Calculated properties

* BN [F-43m], defect pair of a vacancy on the boron sublattice and carbon incorporated on the boron sublattice (VB–CB), charge -1, spin 1/2, about Cs symmetry, nucleus: B with 4 N at 1.51 to 1.59 Å, 1.51 Å from the atom with the most spin: DD-PBE0 on HSE06 geometries ¹¹B isotropic HFCC -18.8 MHz, axial part b of the boron-11 hyperfine tensor (where A∥ = a + 2b) 2.73 MHz, ¹¹B nuclear quadrupole coupling eQV_zz/h 0.49 MHz, local spin population from Voronoi analysis -0.007 electrons